- IrAuCu2 (space group R3m): N12 density of states within about 0.2 eV of the Fermi level 0.644 states/eV per atom, mean Fermi velocity 4.307 10⁵ m/s
- indium metal (In) (space group Im-3m): rSCAN density of states within about 0.2 eV of the Fermi level 0.442 states/eV per atom, mean Fermi velocity 15.97 10⁵ m/s
- TiRu2AgAl2 (space group Cmmm): r²SCAN+SOC density of states within about 0.2 eV of the Fermi level 0.522 states/eV per atom
- Li2Cu (space group P4/mmm), at the lattice parameters of Ag2Cu: HSE06 density of states within about 0.2 eV of the Fermi level 0.319 states/eV per atom
- ZnV4GaC2 (space group P-6m2), at the lattice parameters of MgV4GaC2: r2SCAN density of states within about 0.2 eV of the Fermi level 0.541 states/eV per atom
- CoGa2 (space group P4/mmm), biaxially strained by +2% in the (110) plane: rev-vdW-DF2 density of states within about 0.2 eV of the Fermi level 0.579 states/eV per atom, mean Fermi velocity 5.024 10⁵ m/s, energy relative to the unstrained cell 7.529 meV/atom, mean in-plane stress, positive in tension 4.176 GPa
- VCu3 (space group Pm-3m): rVV10 density of states within about 0.2 eV of the Fermi level 0.702 states/eV per atom, mean Fermi velocity 3.478 10⁵ m/s, spin polarisation near the Fermi level -7.41 %, largest spin moment on one atom 2.153 μB
- BaCaAg2Sn2 (space group Imm2), -0.75% biaxial strain in the (100) plane: r2SCAN density of states within about 0.2 eV of the Fermi level 0.268 states/eV per atom, energy relative to the unstrained cell 0.774 meV/atom, mean in-plane stress, positive in tension -0.604 GPa
- Nb3Rh2Pt (space group P4/mmm): HSE06 density of states within about 0.2 eV of the Fermi level 0.658 states/eV per atom
- V2Ni (space group Fmmm): HSE06 density of states within about 0.2 eV of the Fermi level 0.671 states/eV per atom, mean Fermi velocity 4.538 10⁵ m/s, shear modulus (Hill average) 67.18 GPa, Young's modulus (Hill average) 182.8 GPa, Poisson's ratio (Hill average) 0.360, longitudinal speed of sound in a polycrystal 6.443 km/s
- Sc2HfTe4 (space group Cmmm), +2% (001) biaxial strain, out-of-plane dimension fixed: r2SCAN density of states within about 0.2 eV of the Fermi level 0.635 states/eV per atom, energy relative to the unstrained cell 8.238 meV/atom, mean in-plane stress, positive in tension 2.205 GPa
- Pd5Tl (space group Cmmm): HISS density of states within about 0.2 eV of the Fermi level 0.369 states/eV per atom
- ZrTi2Se6 (space group P-3m1), uniaxial strain ε = -2.4% along [1-100]: rVV10 density of states within about 0.2 eV of the Fermi level 0.285 states/eV per atom, energy relative to the unstrained cell 4.035 meV/atom, uniaxial stress, positive in tension -2.341 GPa
- ω-columbium: AM05+SOC density of states within about 0.2 eV of the Fermi level 0.980 states/eV per atom, mean Fermi velocity 4.401 10⁵ m/s
- antiperovskite tetramanganese nitride (space group Pm-3m), at 3 GPa: r2SCAN density of states within about 0.2 eV of the Fermi level 0.871 states/eV per atom, spin polarisation near the Fermi level -52.45 %, largest spin moment on one atom 3.941 μB [expt.: Mn4N (ε, Pm-3m) at ambient pressure: ordered moment = 3.53 μB (for Mn, 300 K, corner site Mn I (0,0,0), neutron diffraction)]
- SrCdO2 (space group P4/mmm): WC density of states within about 0.2 eV of the Fermi level 0.063 states/eV per atom